GGA-PBEsol predicts that P substituting for As in CaNi2SiAs (I4mm) (1 in 5) has a ΔE_sub of -0.59 eV.

GGA-PBEsol gives Cu substituting for Mn in Ca2MnSe3 (Cmcm) (1 in 6) a ΔE_sub of 0.08 eV.